We ran DD-r2SCAN on Pt at a substitutional site paired with an interstitial Na atom in diamond cubic Si [Fd-3m, #227] (net spin 1 μB at charge +2 and 0 μB at charge +1) (remark: the spin is unsure; the pair isn't bound at some charges; other motions may carry the capture; the carrier changes its orbital on the way; such barriers missed their lab check, and real ones can be far lower) and found that its Marcus-theory energy barrier to electron capture, initial charge +2 is 1.86 eV.
We ran DD-r2SCAN on N on Si's site in beta-Si3N4 [P63/m] (net spin 1 μB at charge +2 and 0 μB at charge +1) (remark: a lower electronic state was found; other motions may carry the capture; one vibration describes it poorly; from an extrapolated curve; such barriers missed their lab check, and real ones can be far lower) and found that its Marcus-theory energy barrier to electron capture, initial charge +2 is 2.18 eV.
We ran HSE06 on a missing N atom in wurtzite GaN [P6_3mc, #186] (net spin 0 μB at charge +3 and 1 μB at charge +2) (remark: one charge is never the lowest (negative U); such barriers missed their lab check, and real ones can be far lower) and found that its Marcus-theory energy barrier to electron capture, initial charge +3 is 0.93 eV, its classical h⁺ capture barrier (CCD curve crossing, q_initial = +2) is 0.04 eV and its Marcus-theory energy barrier to hole capture, initial charge +2 is 0.05 eV.
We ran HISS on an interstitial Ag atom in monoclinic HfO2 (net spin 1 μB at charge +2 and 0 μB at charge +1) (remark: other motions may carry the capture; one vibration describes it poorly; such barriers missed their lab check, and real ones can be far lower) and found that its Marcus-theory energy barrier to electron capture, initial charge +2 is 1.38 eV.
We ran DD-r2SCAN on C-site O paired with a missing Si atom in 4H-SiC (on the hexagonal site of C and the quasi-cubic site of Si, net spin 2 μB at charge 0 and 1 μB at charge -1) (remark: such barriers missed their lab check, and real ones can be far lower) and found that its Marcus-theory energy barrier to electron capture, initial charge 0 is 0.75 eV and its Marcus-theory energy barrier to hole capture, initial charge -1 is 2.27 eV.
We ran HISS on Ga-site W in beta-Ga2O3 [C2/m, #12] (on the Ga site with 6 O neighbours at a mean 2.00 Å, net spin 0 μB at charge +3 and 1 μB at charge +2) (remark: such barriers missed their lab check, and real ones can be far lower) and found that its Marcus-theory energy barrier to electron capture, initial charge +3 is 0.63 eV.
We ran HSE06 on Re on Si's site in alpha-quartz SiO2 [P3221] (net spin 2 μB at charge +1 and 1 μB at charge 0) (remark: such barriers missed their lab check, and real ones can be far lower) and found that its Marcus-theory energy barrier to electron capture, initial charge +1 is 1.15 eV, its classical h⁺ capture barrier (CCD curve crossing, q_initial = 0) is 1.95 eV and its Marcus-theory energy barrier to hole capture, initial charge 0 is 1.05 eV.